First-principles data

Task: estimate the r2SCAN+rVV10 result for rhombohedral Ca1 La4 N3 O2 (space group R-3m).
Answer: magnetic moment 0.0 μB/atom

Task: estimate the GGA-PBEsol result for the (111) surface plane of cubic Hf1 Zn1 (space group Pm-3m).
Answer: work function 4.0 eV

Q: What does r2SCAN+rVV10 give for tetragonal Cs1 Ga1 Si9 Te2 Zr6 (space group P-4m2)?
A: The density is 5.57 g/cm³, the energy above competing phases is 33 meV/atom, the cohesive energy is 5.43 eV/atom and the states at Fermi level is 0.23 per eV per atom.

Task: estimate the HSE result for rhombohedral Ba1 Cd1 Cu6 In6 O14 (space group R-3).
Answer: calculated least direct gap 1.94 eV and density 6.25 g/cm³

Task: estimate the HSE06 (on a learned potential's structures, which DFT didn't relax again where its forces were small, with any size correction from that potential's own relaxations, and in HSE06's lattice) result for rhombohedral B2 Ba1 Hf1 O6 (space group R-3) (ion: Cu, by: interstitial, directions: 1).
Answer: migration barrier for interstitial Cu along the easiest path, by HSE06 0.25 eV

Task: estimate the r2SCAN+rVV10 result for tetragonal Cu1 In1 Mg1 Te4 Zn1 (space group I-4).
Answer: density 5.34 g/cm³, energy above competing phases 18 meV/atom and cohesive energy 3.08 eV/atom

Q: What does r2SCAN+rVV10 give for the (401) surface plane of monoclinic Ba1 Bi2 O4 (space group C2/m)?
A: The surface energy is 0.3 J/m2.

Q: What does r2SCAN+U give for monoclinic Mo3 O8 (space group C2/m)?
A: The volume is 16 Å³/atom.